r2SCAN+rVV10 and r2SCAN gives NaB3H8 [Pmn21] a main Raman peak position of 2505 cm⁻¹, a percentage contribution of the strongest mode to the total integrated Raman intensity of 26, a scattering efficiency of the strongest Raman-active phonon of 240 ×10⁻⁹ per cm per sr, a total Raman scattering efficiency S of 950 ×10⁻⁹ per cm per sr and a directionally averaged high-frequency permittivity of 2.72. r2SCAN+rVV10 and r2SCAN predicts that gallium sesquitelluride [Cc] has a main Raman peak position of 113 cm⁻¹, a percentage contribution of the strongest mode to the total integrated Raman intensity of 46, a scattering efficiency of the strongest Raman-active phonon of 19000 ×10⁻⁹ per cm per sr, a total Raman scattering efficiency S of 41000 ×10⁻⁹ per cm per sr and a directionally averaged high-frequency permittivity of 9.94. r2SCAN+rVV10 and r2SCAN gives Cd2 Cu1 Ga1 Te4 [I$\bar{4}$2m] a main Raman peak position of 129 cm⁻¹, a percentage contribution of the strongest mode to the total integrated Raman intensity of 72, a scattering efficiency of the strongest Raman-active phonon of 15000 ×10⁻⁹ per cm per sr, a total Raman scattering efficiency S of 20000 ×10⁻⁹ per cm per sr and a directionally averaged high-frequency permittivity of 9.47. r2SCAN+rVV10 and r2SCAN gives Na3Sr3GaP4 [P63mc] a main Raman peak position of 136 cm⁻¹, a percentage contribution of the strongest mode to the total integrated Raman intensity of 29, a scattering efficiency of the strongest Raman-active phonon of 1000 ×10⁻⁹ per cm per sr, a total Raman scattering efficiency S of 3500 ×10⁻⁹ per cm per sr and a directionally averaged high-frequency permittivity of 6.64. r2SCAN+rVV10 and r2SCAN gives AlH$_{2}$P$_{3}$O$_{10}$·2H$_{2}$O [P2/c] a main Raman peak position of 2299 cm⁻¹, a percentage contribution of the strongest mode to the total integrated Raman intensity of 15, a scattering efficiency of the strongest Raman-active phonon of 38 ×10⁻⁹ per cm per sr, a total Raman scattering efficiency S of 250 ×10⁻⁹ per cm per sr and a directionally averaged high-frequency permittivity of 2.36. r2SCAN gives Nd2WO6 [P212121] a main Raman peak position of 818 cm⁻¹, a percentage contribution of the strongest mode to the total integrated Raman intensity of 23, a scattering efficiency of the strongest Raman-active phonon of 240 ×10⁻⁹ per cm per sr, a total Raman scattering efficiency S of 1000 ×10⁻⁹ per cm per sr and a directionally averaged high-frequency permittivity of 4.36. r2SCAN predicts that Fe2SeS3 [Pm] has a main Raman peak position of 307 cm⁻¹, a percentage contribution of the strongest mode to the total integrated Raman intensity of 45, a scattering efficiency of the strongest Raman-active phonon of 15000 ×10⁻⁹ per cm per sr, a total Raman scattering efficiency S of 33000 ×10⁻⁹ per cm per sr and a directionally averaged high-frequency permittivity of 16.25. r2SCAN predicts that Mg3 S2 Se1 [Cc] has a main Raman peak position of 292 cm⁻¹, a percentage contribution of the strongest mode to the total integrated Raman intensity of 18, a scattering efficiency of the strongest Raman-active phonon of 9.6 ×10⁻⁹ per cm per sr, a total Raman scattering efficiency S of 52 ×10⁻⁹ per cm per sr and a directionally averaged high-frequency permittivity of 3.93. r2SCAN gives wolframite-type gallium orthotantalate a main Raman peak position of 841 cm⁻¹, a percentage contribution of the strongest mode to the total integrated Raman intensity of 18, a scattering efficiency of the strongest Raman-active phonon of 120 ×10⁻⁹ per cm per sr, a total Raman scattering efficiency S of 670 ×10⁻⁹ per cm per sr and a directionally averaged high-frequency permittivity of 4.63. r2SCAN predicts that As1 P3 Ru2 [Pm] has a main Raman peak position of 398 cm⁻¹, a percentage contribution of the strongest mode to the total integrated Raman intensity of 22, a scattering efficiency of the strongest Raman-active phonon of 2600 ×10⁻⁹ per cm per sr, a total Raman scattering efficiency S of 12000 ×10⁻⁹ per cm per sr and a directionally averaged high-frequency permittivity of 18.06. r2SCAN predicts that carbon [Fd$\bar{3}$m] has a main Raman peak position of 1324 cm⁻¹, a percentage contribution of the strongest mode to the total integrated Raman intensity of 100, a scattering efficiency of the strongest Raman-active phonon of 910 ×10⁻⁹ per cm per sr, a total Raman scattering efficiency S of 910 ×10⁻⁹ per cm per sr and a directionally averaged high-frequency permittivity of 5.78. In the lab, it shows an electronic permittivity of 5.5 (diamond, table mostly at 300 K). r2SCAN gives As1 O3 Sr1 [P1] a main Raman peak position of 865 cm⁻¹, a percentage contribution of the strongest mode to the total integrated Raman intensity of 13, a scattering efficiency of the strongest Raman-active phonon of 43 ×10⁻⁹ per cm per sr, a total Raman scattering efficiency S of 340 ×10⁻⁹ per cm per sr and a directionally averaged high-frequency permittivity of 2.99. r2SCAN+rVV10 and r2SCAN predicts that Bi1 F8 Sb1 [P2$_{1}$/m] has a main Raman peak position of 632 cm⁻¹, a percentage contribution of the strongest mode to the total integrated Raman intensity of 30, a scattering efficiency of the strongest Raman-active phonon of 94 ×10⁻⁹ per cm per sr, a total Raman scattering efficiency S of 310 ×10⁻⁹ per cm per sr and a directionally averaged high-frequency permittivity of 2.50. r2SCAN gives calcium cyanate [R3c] a main Raman peak position of 726 cm⁻¹, a percentage contribution of the strongest mode to the total integrated Raman intensity of 13, a scattering efficiency of the strongest Raman-active phonon of 34 ×10⁻⁹ per cm per sr, a total Raman scattering efficiency S of 260 ×10⁻⁹ per cm per sr and a directionally averaged high-frequency permittivity of 3.14. r2SCAN predicts that TiRuTe [F-43m] has a main Raman peak position of 232 cm⁻¹, a percentage contribution of the strongest mode to the total integrated Raman intensity of 90, a scattering efficiency of the strongest Raman-active phonon of 8000 ×10⁻⁹ per cm per sr, a total Raman scattering efficiency S of 8900 ×10⁻⁹ per cm per sr and a directionally averaged high-frequency permittivity of 17.20. r2SCAN predicts that SmZrF7 [P21] has a main Raman peak position of 633 cm⁻¹, a percentage contribution of the strongest mode to the total integrated Raman intensity of 27, a scattering efficiency of the strongest Raman-active phonon of 14 ×10⁻⁹ per cm per sr, a total Raman scattering efficiency S of 54 ×10⁻⁹ per cm per sr and a directionally averaged high-frequency permittivity of 2.22.